Compound & Space group & System & Method & Remark & Formation energy E_f [eV] \\
\hline
CdI2-type hafnium disulfide & - & neutral Li interstitial, in-plane strain: -1% biaxial, plane: (0001), cell size: 27 atoms, μ_Hf at the Hf-rich limit & LDA & - & -1.84 \\
Nb2WMoSe8 & Pmm2, orthorhombic & neutral missing Nb atom (site 1 of 2), 24 atoms per supercell, pure elements as reference & rev-vdW-DF2 & - & 4.85 \\
InGaAsP & Pmm2, orthorhombic & neutral missing P atom (next to 4 Ga), 24 atoms per supercell, pure elements as reference & r²SCAN & - & 3.14 \\
IGZO & R3m, rhombohedral & neutral missing O atom (next to 3 In and 1 Zn), 28 atoms per supercell, pure elements as reference & SevenNet-l3i5 (machine-learned potential) & - & 4.44 \\
SnHf2SiO8 & Imm2, orthorhombic & neutral missing Hf atom (site 1 of 2), 24 atoms per supercell, pure elements as reference & MACE-MPA-0 (machine-learned potential) & - & 15.77 \\
CaF2-type nickel disilicide & - & neutral Ni antisite on the Si site, nickel-rich, 24 atoms/cell & SevenNet-l3i5 (machine-learned potential) & - & -1.18 \\
VNbSe4 & P-6m2, hexagonal & neutral missing Nb atom, 24 atoms per supercell, pure elements as reference & PBE+D3(BJ) & - & 4.37 \\
GaAlO3 & R3, rhombohedral & neutral missing Ga atom (6-fold site), 40 atoms per supercell, pure elements as reference & LDA & doubtful: it includes the strain energy of another functional's geometry & 9.79 \\
Ta3NbS8 & C2/m, monoclinic & neutral missing S atom (site 1 of 4), 24 atoms per supercell, pure elements as reference & PBE+D3(BJ) & - & 3.41 \\
sodium bismuth sulfide & R-3m, rhombohedral & neutral S antisite on the Bi site, 28 atoms per supercell, pure elements as reference & r²SCAN & doubtful: it includes the strain energy of another functional's geometry & 2.86 \\
Al3InPAs2Sb & Amm2 & neutral Sb-on-P antisite, 32-atom cell, from the pure elements & r²SCAN & - & 1.14 \\
rock-salt hafnium nitride & - & neutral missing Hf atom, nitrogen-rich, 32 atoms/cell & PET-OMAD-S (machine-learned potential) & - & -1.63 \\
Ga2Al3P5 & Imm2, orthorhombic & neutral Ga antisite on the Al site (site 2 of 2), 30 atoms per supercell, pure elements as reference & PET-MAD-S 1.6+D3(BJ) (machine-learned potential) & - & 0.39 \\
In4AlP4As & Cm, monoclinic & neutral P antisite on the In site (site 4 of 4), 30 atoms per supercell, pure elements as reference & PBE & doubtful: it includes the strain energy of another functional's geometry & 1.74 \\
W4Mo2Ir3Ag3 & Pm, monoclinic & neutral missing Mo atom (next to 4 Ag, 4 Ir, 1 Mo and 3 W), 24 atoms per supercell, pure elements as reference & vdW-DF & doubtful: it includes the strain energy of another functional's geometry & 1.24 \\
InGaAlP3 & P3m1 & neutral P-on-Al antisite, 24-atom cell, from the pure elements & LDA & doubtful: it includes the strain energy of another functional's geometry & 2.71 \\